formula, symmetry, system, functional, remark, smallest eigenvalue of the HSE06 hole effective mass tensor [m_0], HSE06 hole effective mass along the heaviest direction [m_0], assured DOS mass md* for holes from HSE06 [m_0], Nv*K* for holes (HSE06), assured hole Fermi surface complexity factor (HSE06), minimum same-k energy spacing between the topmost valence band and the next near the valence band maximum in HSE06 [eV]
SnNi7Ge12O32, "Cm, #8", carriers: holes, DFT-HSE06, without spin-orbit coupling, 4.01, 9.24, 2.71, 0.5, 0.5, 2.32
AlCdCuS3, "C2221, #20", carriers: holes, DFT-HSE06, -, 1.84, 2.14, 2.76, 3.3, 1.8, 0.03